DFT results

1. Mo(111): NHNH* → 2 NH*: harmonic transition-state theory on rev-vdW-DF2 (remark: this method missed its lab check on barriers) log10 of the forward rate constant in s⁻¹ (200 °C) 10.8, log10 of the forward rate constant in s⁻¹ (300 °C) 11.2, log10 of the forward rate constant in s⁻¹ (400 °C) 11.5, log10 of the backward rate constant in s⁻¹ (300 °C, per site at unit coverages) -7.6, log10 of the reaction probability per collision from the gas (300 °C) 0.0